With a search for surface states (r²SCAN), we obtain for CaSi4O9 (C2, #5) a computed reach of filled surface states into the gap of 0.03 eV.
Calculations on Sr3(AsO4)2 (R-3m) with a search for surface states (r²SCAN) (remark: may differ on a face or cut of like energy) yield a computed reach of filled surface states into the gap of 0.03 eV.
With a search for surface states (r²SCAN), we obtain for SrSi4O9 (Ama2, #40) a computed reach of filled surface states into the gap of 0.27 eV.